First-principles data

1. Cd2MgS3 (Immm, orthorhombic): DFT-r2SCAN calculated minimum direct band gap 1.257 eV
2. Mg2GeSi2O8(001) (C2/m, monoclinic), 7.6-Å-thick slab: DFT-HSE06 IP 7.95 eV
3. AlGa6TiAs8 (P1, triclinic), intermediate pair configuration: DFT-PBEsol (remark: doubtful: the moment doesn't fit the electron count, so bands are partly filled on this k-mesh) net magnetic moment of the simulation cell (spin only) 1.688 μB, maximum local spin moment 0.680 μB
4. InLa2CaO (P2/m, monoclinic), Pb incorporated on the In sublattice, 1-in-6 replacement: DFT-HSE06 density of states within about 0.4 eV of the Fermi energy 0.457 states/eV per atom
5. RhBaGe3(100) (I4mm, tetragonal), 9.0-Å-thick slab: DFT-r2SCAN density of states within about 0.2 eV of the Fermi energy 0.607 states/eV per atom
6. Zn3Cd4Te7 (Imm2, orthorhombic), neutral vacancy on the Cd sublattice (site 3 of 4), 28-atom cell, chemical potentials of the pure elements: DFT (LDA) (remark: doubtful: it includes the strain energy of another functional's geometry) formation energy 2.57 eV
7. Ti2TeSe6, Sb incorporated on the Te sublattice in a sheet, 1-in-5 replacement: DFT-PBEsol WF 5.39 eV
8. Mg2La3Pt2AuIn (Amm2): MS-PBEl density of states within about 0.4 eV of the Fermi energy 0.682 states/eV per atom
9. Ni10V2AsP (I4/mmm, tetragonal): HSE12 magnetic moment per atom 0.30 μB/atom
10. Cr2NbHf2C5 (R3m, rhombohedral): DFT-r2SCAN density of states within about 0.4 eV of the Fermi energy 0.298 states/eV per atom, spin polarization around the Fermi energy 40.40 %, maximum local spin moment 2.137 μB
11. Ir7Ti4Si6 (Im-3m, cubic), Nb incorporated on the Ti sublattice, 1-in-8 replacement: DFT-PBEsol density of states within about 0.4 eV of the Fermi energy 0.761 states/eV per atom
12. GaCo3Mn2 (P-3m1, trigonal), neutral antisite Co on the Ga sublattice, cell size N_atoms = 36: DFT-PBEsol average outward movement of the atoms coordinating the defect site -0.057 Å, displacement d_max of the most displaced host atom 0.065 Å
13. cubic antiperovskite SnBa3O: HSEsol calculated energy band gap 0.00 eV
14. Bi2Pd4Sr, (001)-cut slab, ~11 Å thick, indexed on the ordered crystal's axes, outermost Bi replaced by As: DFT-HSE06 WF 3.83 eV
15. Y2S2Se (Immm, orthorhombic), As incorporated on the S sublattice, 1-in-14 replacement: DFT-HSE06 (remark: doubtful) calculated maximum gap around the Fermi energy 1.045 eV
16. Ag2Sn3Se8 (C2/m), neutral Ag-on-Sn antisite (site 1 of 2), 26-atom cell, from the pure elements: DFT-PBEsol (remark: doubtful) formation energy 0.84 eV